Simulation summary

Calculations on TaNbWMn [P4mm] with r²SCAN yield a color coordinate L* of 79, a color coordinate a* of 1, a CIE b* of -1 and a chroma C* of 2. With r²SCAN, we obtain for orthorhombic BaSc$_4$O$_6$ [No. 63] a fraction of daylight transmitted by a 10-nm-thick film of 85 %, a hyperbolic window width of 0.22 eV and an absorptive part ε$_2$ of the interband dielectric function averaged from 800 to 2500 nm of 8.9.